Task: estimate the r2SCAN meta-GGA result for Ag3Br2F6Hf (C2/m).
Answer: Curie temperature 27 K, mean field temperature 33 K, Curie Weiss temperature 33 K, magnon bandwidth 32 meV, spin wave stiffness 168 meV Å² and exchange stiffness 0.27 pJ/m

Q: What does r2SCAN + SOC give for electron transport in Bi2Sb2Se3Te3 (R3m) (remark: The undoped crystal's own electrons and holes change the coefficient by 10 μV/K or more up to 10¹⁹ per cm³ at 300 K, up to 10¹⁹ at 600 K and up to 10²⁰ at 900 K, and the second set's often at heavier doping and lower temperature too. Those values, of which some even have their sign reversed, hang on the gap, and on giving electrons and holes the same relaxation time. r2SCAN usually makes a gap too narrow. HSE06 gives these bands a gap of 0.06 eV)?
A: The highest power factor over relaxation time (300 K) is 3.3 ×10¹⁰ W/(m K² s), the highest power factor over relaxation time (600 K) is 11 ×10¹⁰ W/(m K² s) and the highest power factor over relaxation time (900 K) is 22 ×10¹⁰ W/(m K² s).

Q: What does r2SCAN+rVV10 give for Cl5CuHgRb2 (Cmc2_1)?
A: The field gradient Vzz (Hg) is -15.7 ×10²¹ V/m² and the field gradient's asymmetry (Hg) is 0.53.

Task: estimate the r2SCAN meta-GGA result for Ba3SrAm2Ir2O12 (P-4).
Answer: quadrupole coupling size (Ir) 75.3 MHz and highest NQR line (Ir) 40.2 MHz